| crystal | space group | case | method | remark | result |
|---|---|---|---|---|---|
| ZrS3 | P21/m | Ag substituting for Zr, 1 in 8 | M05 | - | calculated energy gap between occupied and unoccupied states 1.140 eV; net spin magnetisation per cell 1 μB; highest spin moment of any atom 0.227 μB |
| AuAg8 | - | (110) slab, parent-cubic {100} orientation, with a thickness of about 12 Å | hybrid DFT (HSE06) | - | DOS near EF (about ±0.2 eV) 0.259 states/eV per atom |
| AgGa2AsSe2(100) surface | I-4m2, No. 119 | 10.0 Å slab | WC | - | calculated band gap 0.00 eV |
| Pd4Se2Te3S3 | P1, No. 1 | - | rVV10 | doubtful: the cell and its end members may not have kept one structure | formation energy referenced to the P21 phases of Pd2SeS3 and Pd2SeTe3 35.38 meV per atom |
| NiAs-type AlP | P63/mmc, No. 194 | Ir-on-Al substitution (IrAl), doped with 6.25% iridium | SCAN+rVV10 | - | DOS near EF (about ±0.4 eV) 0.115 states/eV per atom |
| Sc5GeS5 | C2/m, No. 12 | - | DFT (PBEsol) | - | shear sound speed (polycrystalline) 3.980 km/s; Debye temperature from elastic wave velocities 490.8 K |
| LaLu2AlO6(110) surface | Pmn21, No. 31 | 9.3 Å slab | HISS | - | ionization potential (IP) 5.55 eV |
| YNi2Ga | P63/mmc, No. 194 | - | DFT (r2SCAN) | - | DOS near EF (about ±0.2 eV) 0.549 states/eV per atom |
| Cu4In3Bi | Pmm2, No. 25 | - | MACE-MPA-0 (machine-learned potential) | - | Debye temperature from elastic wave velocities 175.4 K |
| MnSeF | P3m1, No. 156 | atomically thin sheet, N = 2 layers | r2SCAN+rVV10 | doubtful | work function Φ 5.61 eV |
| PbZrO3 | Imma, No. 74 | - | hybrid DFT (HSE06) | - | calculated largest gap near EF 3.154 eV; calculated energy gap between occupied and unoccupied states 3.154 eV |
| Sr2Sn2ZnCdSb4 | Cm, No. 8 | - | PET-OMat-S (machine-learned potential) | - | shear sound speed (polycrystalline) 1.744 km/s; Debye temperature from elastic wave velocities 184.6 K |
| AgH3NBr | P21/m, No. 11 | - | vdW-DF2 | doubtful: it includes the strain energy of another functional's geometry | formation energy from the elements -0.40 eV/atom |
| Zr4VCN4(110) surface | I4mm, No. 107 | 4.5 Å slab | r2SCAN+rVV10 | - | DOS near EF (about ±0.2 eV) 0.464 states/eV per atom; spin polarization near EF 7.09 %; highest spin moment of any atom 1.690 μB |
| ZrNi4In | F-43m, No. 216 | Sn-on-In substitution (SnIn), doped with 12.5% tin | OFR2 | - | DOS near EF (about ±0.4 eV) 0.847 states/eV per atom |
| In2Al6AsPSb6 | Cm, No. 8 | - | DFT (r2SCAN) | - | formation energy from the elements -0.29 eV/atom |
| CaAl2O4 | P21/m | Hg substituting for Al (site 2 of 2), 1 in 16 | DFT (r2SCAN) | - | calculated largest gap near EF 3.527 eV; calculated energy gap between occupied and unoccupied states 0.823 eV |
| TaW2Mo2(0001) surface | R-3m, No. 166 | 4.6 Å slab | r2SCAN+SOC | - | work function Φ 3.87 eV |
| Y8CN3 | R-3m, No. 166 | - | TM | - | DOS near EF (about ±0.4 eV) 0.749 states/eV per atom |
| InGa4PAs4 | Imm2 | (100) surface, 8.1 Å film | DFT (r2SCAN) | - | specific surface energy 0.69 J/m² |
| Ca2Cu2AsSb | P-6m2, No. 187 | - | r2SCAN+rVV10 | - | formation energy from the elements -0.84 eV/atom |
| ordered GeSe0.5Te0.5 | Pmc21, No. 26 | - | hybrid DFT (HSE06) | - | calculated direct gap Eg,dir 1.198 eV |
| HfTa3Nb2N6 | P3m1, No. 156 | - | BEEF-vdW | - | DOS near EF (about ±0.4 eV) 0.222 states/eV per atom |
| Y6NiBr10 | P-1 | - | HISS | - | calculated direct gap Eg,dir 1.231 eV |